DFT-PBE predicts that GaAlAsSb [Cm] has an electron effective mass m* of 0.05 m_0.

DFT-PBE predicts that α-Zn3P2 [P42/nmc] (+0.8% uniaxial strain along [100]) (remark: doubtful: the gap is so narrow that the bands may be inverted) has an electron effective mass m* of 0.14 m_0.

r²SCAN+D3(BJ) predicts that In3GaSe4 [P3m1] has an electron effective mass m* of 0.11 m_0.

PBE+D3 predicts that Ga4TeSe2S [R3m, no. 160] (under biaxial strain of +2.4% in the (0001) plane) (remark: doubtful: the gap is so narrow that the bands may be inverted) has an electron effective mass m* of 0.09 m_0.

WC gives YScInN3 [C2/m, no. 12] (at 8 GPa) an electron effective mass m* of 0.39 m_0.

DFT-PBE gives Sc5InN6 [C2/m] an electron effective mass m* of 0.42 m_0.

DFT-PBE gives CaPbZr2O6 [Pmm2, no. 25] (at 2.5 GPa) (remark: doubtful) an electron effective mass m* of 0.88 m_0.

PBE+D4 predicts that In2AlN3 [Cmc21, no. 36] has an electron effective mass m* of 0.11 m_0.